MGGAC run on MoVS3Se, iodine atom occupying a sulfur lattice site (I_{S}) (site 2 of 3) in a sheet, 5.56% I substitution (remark: doubtful) finished: workfunction = 6.24 eV
r2SCAN run on Mg4GaSn(101) surface (P4/mmm, #123), film 15.2 angstroms in thickness finished: theoretical bandgap = 0.00 eV
HSE06 run on Pt3Se4 (R-3m, #166), iodine atom occupying a selenium lattice site (I_{Se}) (site 2 of 2), substituted fraction x = 1/16 finished: DOS near EF (about ±0.4 eV) = 0.249 states/eV per atom
PBEsol run on ZrCoSi3 (Cmmm, #65), neutral cobalt vacancy (V_{Co}), supercell of 50 atoms finished: DOS near EF (about ±0.4 eV) = 0.309 states/eV per atom
vdW-DF2 run on Mg2SeI2, S substituting for Se in a sheet, 1 in 7 (remark: doubtful: it includes the strain energy of another functional's geometry) finished: substitution energy E_sub = -0.50 eV
r2SCAN run on TiNbO4 (Pmma), (100) surface, 3.9 Å film finished: surface energy γ = 0.47 J/m2
r2SCAN run on IrNi3B2 (C2/m, #12) finished: DOS near EF (about ±0.4 eV) = 0.546 states/eV per atom
HSE06 run on Zr2AuZn (P4/mmm), (110) surface, 4.4 Å film finished: DOS near EF (about ±0.2 eV) = 1.223 states/eV per atom
HSE06 run on Mg3AgIn12 (P4/mmm) finished: formation enthalpy = -0.04 eV per atom
PBEsol run on In5Sn6 (C2/m, #12) finished: formation enthalpy = 0.03 eV per atom
HSE06 run on Ag9ZnIn2 (P4/mmm, #123) finished: DOS near EF (about ±0.4 eV) = 0.256 states/eV per atom
r2SCAN run on RuO2 (P42/mnm) finished: DOS near EF (about ±0.4 eV) = 0.601 states/eV per atom
r2SCAN run on Sc2TiZn6(10-10) surface (P6/mmm, #191), film 6.4 angstroms in thickness finished: workfunction = 4.17 eV
r2SCAN+rVV10 run on Ca3Ni2Ga3(010) surface (C2/m, #12), film 10.2 angstroms in thickness finished: workfunction = 3.63 eV
HSE06 run on Fr4Zn2Cd2Sb3As (Imm2) finished: formation enthalpy = -0.39 eV per atom
PBEsol run on HfV2MoO10 (Pmn21), Ti substituting for V (site 2 of 2), 1 in 4 finished: substitution energy E_sub = 0.91 eV
r2SCAN run on Ta3Zn2N (P4132), (001) surface, 3.5 Å film finished: nearest-neighbor distance averaged over all atoms = 2.230 Å, film thickness t from the outermost nuclear positions = 2.653 Å, minimum distance between any two atoms = 1.999 Å
r2SCAN run on Ta4CoP (P4/mcc) finished: DOS near EF (about ±0.4 eV) = 0.645 states/eV per atom
evGW@r2SCAN run on Li2InGaTe4 (I-4, #82), neutral gallium antisite on the lithium site (Ga_{Li}) (site 2 of 2), supercell of 40 atoms (remark: doubtful) finished: theoretical widest gap in the density of states around EF = 1.694 eV
r2SCAN run on Hf3TiIr12 (P4/mmm, #123) finished: DOS near EF (about ±0.4 eV) = 0.707 states/eV per atom
r2SCAN+rVV10 run on Ga3Al4P6As (Cm, #8) finished: theoretical widest gap in the density of states around EF = 1.769 eV, theoretical highest occupied to lowest unoccupied eigenvalue gap = 1.769 eV
PBEsol+DMFT run on Sc4Ir2CoNi (C2/m, #12) finished: largest paramagnetic-state d-shell local moment at long times = 0.391 μ_B, highest instantaneous on-site magnetic moment of the d electrons = 1.453 μ_B, mass enhancement m*/m = 1.334
r2SCAN run on CaSn2Te3 (Immm, #71) finished: V/N = 32.7 Å^3/atom
PET-OMat-S (machine-learned potential) run on Y3MoO6 (R-3, #148) finished: elastic stiffness c44 = 58.90 GPa, Poisson's ratio νH in the Hill approximation = 0.320
r2SCAN run on MgCd3O4 (Cmmm), neutral H interstitial, 32-atom cell, from the pure elements finished: E_f = 1.12 eV
r2SCAN run on LaSnSbO6(11-20) surface (P312, #149), film 5.3 angstroms in thickness finished: ionization potential (IP) = 7.29 eV
PBEsol run on AgTl2AsSe4 (P1, #1), neutral arsenic antisite on the thallium site (As_{Tl}) (next to 1 Ag, 1 As, 6 Se and 2 Tl), supercell of 32 atoms finished: theoretical widest gap in the density of states around EF = 0.578 eV, theoretical highest occupied to lowest unoccupied eigenvalue gap = 0.578 eV
SCAN+rVV10 run on Mg3Sc2SiO8 (Cm) (remark: doubtful: it includes the strain energy of another functional's geometry) finished: formation enthalpy = -3.36 eV per atom
WC run on Sb2OS2 (Cmc21) (remark: doubtful: it relaxed to a cell whose proportions differ from the given one's by over 8%) finished: formation enthalpy = -0.56 eV per atom
PBEsol run on YBiO4 (C2/c), (010) surface, 11.0 Å film finished: surface energy γ = 1.41 J/m2
PBEsol+SOC run on RuRh2Co (P4/mmm), (110) surface, 3.7 Å film finished: workfunction = 5.06 eV
AM05 run on B20 FeSi, ruthenium atom occupying a silicon lattice site (Ru_{Si}), substituted fraction x = 1/16 (remark: doubtful: it includes the strain energy of another functional's geometry) finished: substitution energy E_sub = 3.77 eV